Calculated properties

- (112̄0) Sc₃S₂ surface [R3̄m, No. 166], slab thickness = 7.1 Å: HSE06 hybrid DFT computed band gap 0.0 eV
- (001) perovskite CaCrO₃ surface, slab thickness = 5.2 Å: HSE06 hybrid DFT (remark: not the ground state) computed band gap 2.3 eV
- Sn₄Cd₂Te₃S₃ [Amm2, No. 38]: HSE06 hybrid DFT computed band gap 0.0 eV
- Eu2Ir3Pt [R-3m]: r2SCAN meta-GGA computed band gap 0.0 eV
- Ag₂GeTe₃ [Cc, No. 9]: HSEsol+SOC computed band gap 0.1 eV; vs measured: Ag2GeTe3 (phase not stated): band gap = 0.25 eV (existence of the compound disputed)
- (100) Mo₅Ag surface [P2/m, No. 10], slab thickness = 8.0 Å: r2SCAN meta-GGA computed band gap 0.0 eV
- (0001) Pt₃Pd₂Zn₄ surface [P3̄m1, No. 164], slab thickness = 8.0 Å: r²SCAN+rVV10+SOC computed band gap 0.0 eV
- Ti3NiAg2Al15 [Cm]: HSE06 hybrid DFT computed band gap 0.0 eV